Calculated properties

BaB3C2N (C2) was studied in HSE06 hybrid DFT, where its calculated minimum direct band gap equals 0.96 eV.